Simulation summary

crystal & symmetry & system & functional & result \\
\hline
Ge2STe & #11 & (110) slab, t_film = 9.9 Å & GGA-PBEsol & E_surf 0.38 J/m^2 \\
CaMgTe2Mo2O12 & #81 & - & r²SCAN & directional harmonic mean hole mass ⟨1/m_h*⟩⁻¹ 2.727 m₀ \\
Ag3Cu2 & #166 & substitutional Fe impurity at the Cu site (next to 3 Ag and 9 Cu), 1 of 16 replaced & r²SCAN & energy of substitution 0.66 eV \\
Hf4S4Se3Te & #156 & substitutional Cl impurity at the S site (site 1 of 4), 1 of 12 replaced & rVV10 & energy of substitution 0.02 eV \\
ZrPdSi & #189 & (10-10) slab, t_film = 22.8 Å & MS1 & theoretical band gap E_g 0.00 eV \\
Ge2Si2C & #8 & (010) slab, t_film = 3.6 Å & vdW-DF3-opt1 & conduction band minimum below the vacuum level 4.31 eV \\
Fe5GaAl2 & #139 & neutral Al-on-Ga antisite defect, relative to the pure elements, supercell of 32 atoms & GGA-PBEsol & defect formation energy -0.44 eV \\
Sr2CaSnTe4 & #10 & neutral Sr vacancy defect (site 1 of 2), periodic cell with 32 atoms & HSE & theoretical largest spacing between adjacent energy levels near the Fermi level 1.874 eV; theoretical energy of the lowest unoccupied state relative to the highest occupied state 0.123 eV; cell spin magnetic moment 0.000 Bohr magnetons; max. atomic spin moment m_s 0.000 Bohr magnetons \\